crystal	space group	system	functional	remark	result
Cs3TaSe4	I-42m, #121	external pressure of 1.5 GPa	GLLB-SC	-	directional harmonic mean hole mass ⟨1/mh*⟩⁻¹ 1.870 m₀
Hf3Pd2Al3	P-62m	-	r²SCAN	-	DOS near EF (about ±0.2 eV) 0.532 states/eV per atom
Li6PO5F	F-43m, #216	-	r²SCAN	-	ΔEf -2.48 eV/atom
Pt5Se6Te4	P-3m1, #164	[1-100] axis strained uniaxially by -0.75%	r2SCAN+D3(BJ)	-	avg. transverse strain εT 0.435 %
Hf2N2Se	P63/mmc	+0.8% biaxial strain in the (0001) plane	MS0	-	cell volume per atom 14.9 Å³ per atom
CaS2	Pa-3, #205	-	r2SCAN+D3(BJ)	-	ΔEf -1.64 eV/atom
YGaB2O6	R-3, #148	-	PBEsol	-	Debye temperature from elastic constants 624.1 K
Ru2In3Pb	Pmna, #53	-	MACE-MPA-0 (machine-learned potential)	-	transverse acoustic velocity vT in polycrystalline form 2.092 km s⁻¹; Debye temperature from elastic constants 246.9 K
BaRhO6I	P312, #149	external pressure of 5 GPa	r2SCAN+rVV10	-	directional harmonic mean hole mass ⟨1/mh*⟩⁻¹ 3.841 m₀
NaRuBiSbO6	R3, #146	+2.4% (0001) biaxial strain	PBEsol	-	cell volume per atom 13.4 Å³ per atom
SrRuTeO6	P312, #149	-	PBEsol	-	magnetic moment per atom 0.22 μ_B/atom
SnPt2S4Se2	P3m1, #156	+0.75% (0001) biaxial strain	r2SCAN+D3(BJ)	-	cell volume per atom 21.0 Å³ per atom
TaCoIrAl5	P2	Pmm2 order	r2SCAN+rVV10	-	cell volume per atom 14.2 Å³ per atom
Mg3PN3	P63/mmc, #194	external pressure of 3 GPa	AM05	-	cell volume per atom 13.0 Å³ per atom
LaCuSe	P4/nmm, #129	-	PET-MAD-S 1.6 (machine-learned potential)	-	minimum optical phonon frequency ω_min at the Γ point (imaginary modes negative) -30.40 cm^-1
IrCo2PdGa4	R-3m, #166	-	r²SCAN	-	bulk modulus B0 172 GPa
Co2FeNiS6	R3, #146	[0001] axis strained uniaxially by -0.75%	PBEsol	-	cell volume per atom 13.5 Å³ per atom
Ni3CuAl6	P3m1, #156	applied [1-100]–[0001] shear of +1.5%	SevenNet-0 (machine-learned potential)	-	total energy per atom referenced to zero strain 0.336 meV atom⁻¹; shear stress component 0.510 GPa
MnFe5Ni2	I4/mmm, #139	-	PBEsol	-	DOS near EF (about ±0.2 eV) 1.410 states/eV per atom; spin polarization near the Fermi level -30.18 %; maximum local spin moment 2.459 μ_B; magnetocrystalline anisotropy per atom (positive favours an easy axis over an easy plane) -0.080 meV atom⁻¹; magnetocrystalline anisotropy energy density (positive for an easy axis) -1.169 MJ/m³; orbital part of the moment on the most strongly magnetic element 0.046 μ_B
TiNiGe4	F222, #22	-	PBEsol	-	minimum optical phonon frequency ω_min at the Γ point (imaginary modes negative) -60.15 cm^-1
TaWHf2C4	C2/m, #12	-	r²SCAN	-	cell volume per atom 11.5 Å³ per atom
Sr2NiO2Cl2	I4/mmm, #139	AFM stacking of FM (001) layers	HSE06	doubtful: the run may have ended in a false, metastable or unconverged electronic or spin state	magnetic moment per atom 0.00 μ_B/atom
Au2Pb	Fd-3m	-1.5% biaxial strain in the (001) plane	r²SCAN	-	total energy per atom referenced to zero strain 3.424 meV atom⁻¹; mean biaxial stress (tension positive) -1.451 GPa
L21 CeAu2In	-	-	PBEsol+SOC	-	DOS near EF (about ±0.2 eV) 1.593 states/eV per atom; maximum local spin moment 0.430 μ_B; largest single-atom μ_orb (magnitude) 0.356 μ_B
PdRu5Ge3	Amm2, #38	-	PBEsol	-	cell volume per atom 14.2 Å³ per atom
Ag2CdSiS3Te	Pm, #6	-	r²SCAN	-	cell volume per atom 24.4 Å³ per atom
CTe2	Pbcn	at 0.5 GPa	rVV10	-	CBM effective mass 0.53 m₀
Sr2Pd4As3Pb	P-4m2, #115	-2.25% (110) biaxial strain	rVV10	-	DOS near EF (about ±0.2 eV) 0.577 states/eV per atom; mean biaxial stress (tension positive) -2.014 GPa
NbVMo4	P21/m, #11	+1.2% (001) biaxial strain	HSE06	-	cell volume per atom 15.5 Å³ per atom
Y2Mn3CoSn4	P-4m2, #115	-	PBEsol	-	cell volume per atom 19.6 Å³ per atom
BeMg2SSe2	Imm2, #44	-	PBEsol	-	static dielectric constant κ 8.1
Ba2Pd4AuBi3	P-4m2, #115	lattice fixed to that of Ba2Pd4AuSb3	r²SCAN	-	DOS near EF (about ±0.2 eV) 0.446 states/eV per atom